DFT results

* In-Ga-Zn oxide (amorphous, 2:3:1 metal atomic ratio), O atom (bonded to 1 In, 2 Ga and 1 Zn; to 1 In, 1 Ga and 1 Zn without the defect; 3.61 Å from the defect) at an O vacancy holding one H (charge -1; as H on metal; the missing O was bonded to 1 In, 2 Ga and 1 Zn; nearest metals Zn at 1.6 Å, Ga at 2.0 Å, Ga at 2.1 Å, In at 2.5 Å and Ga at 2.9 Å): LAK on r²SCAN geometries (remark: such values missed their lab check; a learned potential made the glass; it may ionize in a larger cell; metals trap two of the electrons, and in HSE06 such forms are almost never as stable as charge +1) ¹⁷O quadrupolar coupling constant C_Q -3.63 MHz
* amorphous In-Ga oxide (In:Ga = 1:5), O atom (bonded to 1 In and 2 Ga; 3.31 Å from the defect) at an O vacancy with one H 3.2 Å away (charge -1; as H on metal; the missing O was bonded to 3 Ga; the metals nearest to the vacant site are Ga at 1.6 Å, In at 1.8 Å, Ga at 2.1 Å, Ga at 3.1 Å and Ga at 3.4 Å): r2SCAN (remark: such values missed their lab check; a learned potential made the glass; metals trap two of the electrons, and in HSE06 such forms are almost never as stable as charge +1) ¹⁷O quadrupolar coupling constant C_Q 4.94 MHz, EFG asymmetry parameter η 0.80
* amorphous oxide of Ga and Zn in the atomic ratio 1:2, O atom (bonded to 2 Ga and 1 Zn; to 2 Ga and 2 Zn without the defect; 3.46 Å from the defect) at an O vacancy with one H 3.9 Å away (charge -1; as H on metal; the missing O was bonded to 1 Ga and 3 Zn; the metals nearest to the vacant site are Zn at 1.5 Å, Zn at 1.6 Å, Zn at 1.8 Å, Zn at 2.0 Å and Zn at 3.3 Å): LAK on r²SCAN geometries (remark: such values missed their lab check; a learned potential made the glass; metals trap two of the electrons, and in HSE06 such forms are almost never as stable as charge +1) ¹⁷O quadrupolar coupling constant C_Q 4.49 MHz
* amorphous In-Ga-Zn oxide (In:Ga:Zn = 1:1:2), O atom (bonded to 2 In and 2 Zn; 3.62 Å from the defect) at interstitial H (charge +1; as a hydroxyl; nearest metals Zn at 2.4 Å, In at 2.6 Å, In at 2.7 Å, Zn at 2.9 Å and Zn at 3.0 Å): LAK on r²SCAN geometries (remark: such values missed their lab check; a learned potential made the glass) ¹⁷O quadrupolar coupling constant C_Q 1.45 MHz
* amorphous Ga2O3, O atom (bonded to 3 Ga; 3.28 Å from the defect) at an O vacancy (charge +2; the missing O was bonded to 3 Ga; nearest metals Ga at 1.8 Å, Ga at 2.5 Å, Ga at 2.5 Å, Ga at 2.5 Å and Ga at 3.1 Å): HSE06 on r²SCAN geometries (remark: such values missed their lab check; a learned potential made the glass; includes a lasting rearrangement of the glass) ¹⁷O quadrupolar coupling constant C_Q 5.61 MHz
* amorphous oxide of Ga and Zn in the atomic ratio 5:1, O atom (bonded to 2 Ga and 1 Zn; 3.70 Å from the defect) at an O vacancy with one H 3.9 Å away (charge -1; as H on metal; the missing O was bonded to 2 Ga and 2 Zn; the metals nearest to the vacant site are Ga at 1.4 Å, Ga at 1.7 Å, Ga at 2.1 Å, Ga at 3.0 Å and Ga at 3.6 Å): HSE06 on r²SCAN geometries (remark: such values missed their lab check; a learned potential made the glass; metals trap two of the electrons) ¹⁷O quadrupolar coupling constant C_Q 5.99 MHz
* amorphous In-Ga oxide (In:Ga = 1:2), O atom (bonded to 3 In; 4.00 Å from the defect) at interstitial H (charge -1; as H on metal; nearest metals Ga at 1.7 Å, In at 1.9 Å, Ga at 3.1 Å, Ga at 3.2 Å and In at 3.2 Å): LAK on r²SCAN geometries (remark: such values missed their lab check; a learned potential made the glass; usually not the lowest form at this charge; includes a lasting rearrangement of the glass) ¹⁷O quadrupolar coupling constant C_Q 3.01 MHz
* amorphous In-Ga-Zn oxide (In:Ga:Zn = 4:1:1), O atom (bonded to 3 In and 1 Zn; 2.83 Å from the defect) at interstitial H (charge -1; as a hydroxyl; nearest metals Zn at 2.5 Å, In at 2.5 Å, In at 2.7 Å, In at 2.8 Å and In at 3.0 Å): HSE06 on r²SCAN geometries (remark: such values missed their lab check; a learned potential made the glass; metals trap two of the electrons, and in HSE06 such forms are almost never as stable as charge +1; includes a lasting rearrangement of the glass; the sign means little, as η is near 1) ¹⁷O quadrupolar coupling constant C_Q 2.29 MHz
* In-Ga-Zn oxide (amorphous, 1:4:1 metal atomic ratio), O atom (bonded to 1 In and 2 Ga; to 2 Ga without the defect; 3.13 Å from the defect) at an O vacancy holding one H (charge -1; as H on metal; the missing O was bonded to 3 Ga; nearest metals Ga at 1.5 Å, Ga at 2.1 Å, Ga at 2.4 Å, Ga at 3.7 Å and Ga at 3.8 Å): HSE06 on r²SCAN geometries (remark: such values missed their lab check; a learned potential made the glass; metals trap two of the electrons, and in HSE06 such forms are almost never as stable as charge +1) ¹⁷O quadrupolar coupling constant C_Q 5.88 MHz
* In-Ga-Zn oxide (amorphous, 3:2:1 metal atomic ratio), O atom (bonded to 4 In; 3.15 Å from the defect) at interstitial H (charge -1; as H on metal; nearest metals Ga at 1.5 Å, In at 2.3 Å, Ga at 3.4 Å, Ga at 3.7 Å and Zn at 3.8 Å): r2SCAN (remark: such values missed their lab check; a learned potential made the glass; usually not the lowest form at this charge; includes a lasting rearrangement of the glass) ¹⁷O quadrupolar coupling constant C_Q -2.80 MHz, EFG asymmetry parameter η 0.59
* amorphous In-Ga-Zn oxide (In:Ga:Zn = 3:1:1), O atom (bonded to 3 In at 2.03 to 2.11 Å), defect-free, quenched sample 8: r²SCAN with semicore states (remark: such values missed their lab check; a learned potential made the glass) ¹⁷O quadrupolar coupling constant C_Q 5.23 MHz
* In-Ga-Zn oxide (amorphous, 1:2:1 metal atomic ratio), O atom (bonded to 3 Ga; 3.35 Å from the defect) at interstitial H (charge -1; as a hydroxyl; nearest metals Zn at 2.3 Å, Zn at 2.4 Å, Ga at 2.6 Å, Zn at 2.8 Å and Ga at 3.1 Å): r2SCAN (remark: such values missed their lab check; a learned potential made the glass; metals trap two of the electrons, and in HSE06 such forms are almost never as stable as charge +1) ¹⁷O quadrupolar coupling constant C_Q 5.77 MHz, EFG asymmetry parameter η 0.69
* amorphous oxide of In and Zn in the atomic ratio 2:1, O atom (bonded to 2 In and 2 Zn; 2.60 Å from the defect) at interstitial H (charge -1; as a hydroxyl; nearest metals Zn at 2.4 Å, Zn at 2.7 Å, Zn at 2.7 Å, In at 2.8 Å and In at 2.9 Å): HSE06 on r²SCAN geometries (remark: such values missed their lab check; a learned potential made the glass; it may ionize in a larger cell; metals trap two of the electrons, and in HSE06 such forms are almost never as stable as charge +1; includes a lasting rearrangement of the glass) ¹⁷O quadrupolar coupling constant C_Q -2.69 MHz
* amorphous In-Zn oxide (In:Zn = 5:1), O atom (bonded to 4 In at 2.11 to 2.28 Å), defect-free, quenched sample 5: LAK on r²SCAN geometries (remark: such values missed their lab check; a learned potential made the glass) ¹⁷O quadrupolar coupling constant C_Q 1.70 MHz
* amorphous Ga-Zn oxide (Ga:Zn = 1:5), O atom (bonded to 1 Ga and 3 Zn; 2.66 Å from the defect) at an O vacancy holding two H (charge 0; as two H on metals; the missing O was bonded to 4 Zn; nearest metals Zn at 2.0 Å, Zn at 2.1 Å, Zn at 2.4 Å, Zn at 2.8 Å and Zn at 2.9 Å): HSE06 on r²SCAN geometries (remark: such values missed their lab check; a learned potential made the glass; includes a lasting rearrangement of the glass) ¹⁷O quadrupolar coupling constant C_Q 2.94 MHz
* amorphous oxide of In and Ga in the atomic ratio 2:1, O atom (bonded to 4 In; 2.59 Å from the defect) at an O vacancy holding two H (charge 0; as two H on metals; the missing O was bonded to 4 In; nearest metals In at 2.2 Å, In at 2.2 Å, In at 2.3 Å, In at 2.4 Å and Ga at 3.7 Å): r2SCAN (remark: such values missed their lab check; a learned potential made the glass) ¹⁷O quadrupolar coupling constant C_Q 2.24 MHz, EFG asymmetry parameter η 0.85